## PdNi3Fe2 [P4/mmm, no. 123]
HSE06 results
remark: doubtful: it relaxed to a cell whose proportions differ from the given one's by over 8%
net magnetic moment: 1.60 μB/atom

## Ag2ZnMgCs2Se4 [C222, no. 21]
PBEsol results
bulk modulus: 21 GPa